According to DFT-r2SCAN, Sc3ZrAl2 [P4/mmm] has an elastic modulus c11 of 127 GPa, an elastic modulus c12 of 41.3 GPa, an elastic modulus c13 of 71.8 GPa, an elastic modulus c33 of 93.1 GPa, an elastic modulus c44 of 86.9 GPa and an elastic modulus c66 of 67.8 GPa.